Calculated properties

When Ga4PAs2Bi (#38) is calculated with PET-OMAD-S (machine-learned potential), the volume per atom is 24.1 A^3/atom. We ran r2SCAN on CrB4 (#71) (-0.8% [100] uniaxial strain) (remark: without LO-TO splitting) and found that its highest optical phonon frequency at Γ is 965 1/cm. When Ti2TaAl3 (#10) is calculated with EAM (force field) (remark: doubtful: it relaxed to a cell whose proportions differ from the given one's by over 8%), the lowest ω_opt(Γ) (< 0 if imaginary) is -58.14 1/cm. When Sr2LuAgF8 (#139) is calculated with r2SCAN+D3(BJ)-ATM, the E_f is -3.79 eV per atom. When ZrAgAl2 (#123) is calculated with HISS, the electronic density of states near the Fermi level (within about 0.2 eV) is 0.278 states/eV per atom and the mean Fermi speed is 7.654 10⁵ m/s. We ran WC on Rh2AuAl (P4/mmm) and found that its lowest ω_opt(Γ) (< 0 if imaginary) is 68.26 1/cm. When half-Heusler NbRuSb (#216) is calculated with r2SCAN, the static k value is 34.9. When CaSiTeO6 (#149) is calculated with r2SCAN, the calculated band-gap energy is 4.29 eV. We ran MACE-MPA-0 (machine-learned potential) on Ti3W3Ge2Si (#189) and found that its lowest ω_opt(Γ) (< 0 if imaginary) is 108.3 1/cm. When Ca2CuGa (#225) is calculated with PET-OMat-S (machine-learned potential), the Hill shear modulus is 16.01 GPa, the polycrystalline Young's modulus (Hill) is 41.94 GPa, the elastic modulus C11 is 45.94 GPa, the elastic modulus C12 is 32.05 GPa, the elastic modulus C44 is 27.72 GPa and the Poisson's ratio (Voigt–Reuss–Hill average) is 0.309. When Rh3P3I5Br (#157) is calculated with vdW-DF2, the elastic modulus C44 is 4.60 GPa and the Poisson's ratio (Voigt–Reuss–Hill average) is 0.313. When CaY2SnO6 (#146) is calculated with r2SCAN+D3(BJ), the static k value is 12.4. When TiMoS4 (#160) (-2.4% [1-100] uniaxial strain) is calculated with rVV10, the lowest ω_opt(Γ) (< 0 if imaginary) is 28.95 1/cm. When CdHg2ZnTe3S (Cm) is calculated with MACE-MPA-0 (machine-learned potential), the transverse sound velocity vt of the polycrystalline aggregate is 1.537 km s⁻¹ and the ΘD (elastic) is 160.8 K. We ran LDA on Ge4As3P (I4mm) and found that its electronic density of states near the Fermi level (within about 0.4 eV) is 0.260 states/eV per atom and its alloy formation enthalpy from the I4mm parent compounds GeP and GeAs is 9.773 meV per atom. When MgZrIrAl (#216) is calculated with r2SCAN+rVV10, the E_f is -0.74 eV per atom.